Simulation summary

Crystal, Symmetry, Case, Theory, Result
KBa3TaO6, R-3c, -, r2SCAN meta-GGA, Wulff-shape surface energy Σγ_hkl A_hkl/ΣA_hkl 0.76 J/m^2; Wulff area fraction of the main facet family 46 %; flatness of the equilibrium crystal shape 1; elongation of the equilibrium crystal shape 1.13; sphericity of the Wulff shape 0.93; E_form (5 nm NP) -2.833 eV per atom
tetragonal LaAuAl3, "I4mm, tetragonal", -, r2SCAN meta-GGA, average volume per atom 21 A^3/atom
Heusler Fe2MnSi(110) surface, -, slab: large, "BEEF-vdW, on RPBE's structures", "ΔE_ads of N* (DFT, BEEF-vdW) -0.50 eV; ΔE_ads of O* (DFT, BEEF-vdW) -1.16 eV; E_ads(N) − E_ads(O) (BEEF-vdW) 0.66 eV"
orthorhombic Rb4SrO2(O2), "Cccm, orthorhombic", (110)-oriented surface, r2SCAN meta-GGA, surface energy 0.4 J/m^2